Calculated properties

NiY₂P in Amm2 by GGA-PBEsol → transverse speed of sound in a polycrystal 3.137 km/s, elastic Debye temperature 384.9 K
AuPd₃W in Cm by EAM (force field) → transverse speed of sound in a polycrystal 1.542 km/s, elastic Debye temperature 206.2 K